Computed values

Formula; Space group; System; Functional; Remark; Result; experimental value
ScZr2Al; P4/mmm; -; HSE; -; calculated band-gap energy 0.0 eV; -
YSc3Ag4; Im-3m; -; vdW-DF-cx; doubtful: it includes the strain energy of another functional's geometry; formation energy per atom -0.3 eV atom⁻¹; -
Re3Ru5; P-6m2; -; HSE; doubtful: it includes the strain energy of another functional's geometry; formation energy per atom -0.1 eV atom⁻¹; -
Zn2P; C2/m; -; GGA-PBEsol; -; "b 3.166 angstrom; unit-cell edge length c 10.78 angstrom; crystallographic density Dx 5.786 g cm⁻³; average nearest-neighbor distance 2.491 angstrom; avg. distance from Zn to its 6 NNs 2.621 angstrom"; -
RbCaIrH6; F-43m; -; LDA; -; static k value 13; -
MgSiO3 post-perovskite; Cmcm; +1% uniaxial strain along [010]; r²SCAN; -; "a-axis length 2.684 angstrom; b 9.184 angstrom; unit-cell edge length c 6.643 angstrom; crystallographic density Dx 4.072 g cm⁻³; average nearest-neighbor distance 1.846 angstrom; shortest Si–X distance (X in the first shell) 1.790 angstrom"; unstrained MgSiO3 (phase not stated): density 3.19 g/cm³ (monoclinic)
Cs3KAu2P2; Pm; -; r²SCAN; without LO-TO splitting; highest phonon wavenumber at q = 0 (without LO–TO splitting) 299 cm-1; -
ZnBiO2I; I4mm; -; r²SCAN; -; volume 20 Å³ per atom; -
Gd3RbTl2S6; C2/m; -; GGA-PBEsol; -; formation energy per atom -1.6 eV atom⁻¹; -
C2Cl4S2; P21/c; -; r2SCAN+D3(BJ); -; lowest Γ-point phonon frequency excluding acoustic modes (imaginary reported as negative) 13.31 cm-1; -
Cs2RbZn3H9; R-3m; -; GGA-PBEsol; -; lowest Γ-point phonon frequency excluding acoustic modes (imaginary reported as negative) -455.6 cm-1; -
MgAs2; P21/m; -; r²SCAN; -; calculated band-gap energy 0.0 eV; -
Na2TeI6; P-31m; -; HSE06+D3; -; calculated smallest direct gap 2.691 eV; -
Au3C; R-3m; -; r²SCAN; -; mean density of states in a window of roughly ±0.4 eV centred on EF 0.437 states/eV per atom; -
B20 PtAl; -; -0.8% biaxial strain in the (111) plane; GGA-PBEsol; -; "mean density of states in a window of roughly ±0.2 eV centred on EF 0.199 states/eV per atom; E(ε) − E(0) 1.811 meV/atom; avg. in-plane stress (+ = tension) -2.555 GPa"; -
YTeF; Cmcm; -; r²SCAN; -; incompressibility 50 GPa; -